| compound | symmetry | system | functional | result |
|---|---|---|---|---|
| monoclinic CuMnP2O8 | P21/m, monoclinic | at 300 K | r²SCAN+U | phononic part of the thermal conductivity for heat flow along the crystallographic a axis 1.6 W m-1 K-1; b-axis lattice thermal conductivity 4.4 W m-1 K-1; lattice part of the thermal conductivity along c 3.5 W m-1 K-1 |
| chalcopyrite BeGeP2 | - | electrons in the conduction band | HSE06 + SOC | maximum S²σ/τ at 300 K for abs(S) ≥ 100 μV/K 6.1 ×10¹⁰ W/(m K² s); maximum S²σ/τ at 600 K for abs(S) ≥ 100 μV/K 28 ×10¹⁰ W/(m K² s) |